First-principles data

## Ru2P in Fm-3m, (111) surface, 9.5 Å film
r2SCAN results
surface energy γ: 1.91 J/m^2

## WAs in P63mc, (10-10) surface, 10.5 Å film
revPBE results
remark: doubtful: it includes the strain energy of another functional's geometry
surface energy γ: -0.36 J/m^2

## (100)-oriented Fe<sub>2</sub>CoNi surface in I4/mmm, tetragonal, 5.5 Å thick film
MEAM (force field) results
surface energy γ: 2.17 J/m^2

## (10-11)-oriented Li<sub>2</sub>SnN<sub>2</sub> surface in P-3m1, trigonal, 7.6 Å thick film
PET-OMAD-S (machine-learned potential) results
surface energy γ: 0.80 J/m^2

## (100)-oriented Ti<sub>2</sub>Mo<sub>2</sub>CN surface in Imm2, orthorhombic, 6.3 Å thick film
SevenNet-0 (machine-learned potential) results
surface energy γ: 1.89 J/m^2

## (11-20)-oriented AgCuAl<sub>2</sub>O<sub>4</sub> surface in P-6m2, hexagonal, 4.4 Å thick film
PBE results
surface energy γ: 1.29 J/m^2

## Na2Au in I4/mcm, (101) surface, 10.9 Å film
PBEsol results
remark: doubtful: it includes the strain energy of another functional's geometry
surface energy γ: 0.43 J/m^2

## (010)-oriented MoPt<sub>2</sub> surface in Immm, orthorhombic, 5.9 Å thick film
PBE results
remark: doubtful: it includes the strain energy of another functional's geometry
surface energy γ: 2.82 J/m^2

## wurtzite CdTe in P63mc, (10-10) surface, 8.1 Å film
PBE+D3 results
remark: doubtful: it includes the strain energy of another functional's geometry
surface energy γ: 0.37 J/m^2

## (11-20)-oriented InAlN<sub>2</sub> surface in P3m1, trigonal, 6.7 Å thick film
revPBE+D3(BJ) results
remark: doubtful: it includes the strain energy of another functional's geometry
surface energy γ: 1.76 J/m^2

## (100)-oriented Co<sub>2</sub>NiSi<sub>6</sub> surface in I4/mmm, tetragonal, 5.6 Å thick film
PBEsol results
surface energy γ: 1.90 J/m^2

## (001)-oriented Li<sub>2</sub>HOI surface in Pnma, orthorhombic, 6.6 Å thick film
r2SCAN results
remark: doubtful: it includes the strain energy of another functional's geometry
surface energy γ: 0.22 J/m^2

## Mg2PCl in P3m1, (11-20) surface, 11.9 Å film
RPBE results
remark: doubtful: it includes the strain energy of another functional's geometry
surface energy γ: 0.47 J/m^2

## PbHfO3 in Pnma, (001) surface, 11.6 Å film
PBEsol results
surface energy γ: 1.20 J/m^2

## chalcopyrite CuGaSe2 in I-42d, (110) surface, 5.9 Å film
PBE+D3(BJ) results
remark: doubtful: it includes the strain energy of another functional's geometry
surface energy γ: 0.57 J/m^2

## NiO in Fm-3m, (001) surface, 4.1 Å film
SevenNet-l3i5 (machine-learned potential) results
remark: not the ground state
surface energy γ: 1.03 J/m^2